[r2SCAN] cubic In2O3, P_O, charge +1, atom: P with 1 O at 1.70 Å and 3 In at 2.34 to 2.53 Å, part of the defect: ground-state Bader charge of P = 0.03 e
[r2SCAN] cubic InP (F-43m, cubic), Zr_In, q = +1: average net Bader charge of 4 phosphorus atoms at a distance of 2.5 Å from the defect centre = -1.04 e, average net Bader charge of 12 indium atoms at a distance of 4.2 Å from the defect centre = 0.82 e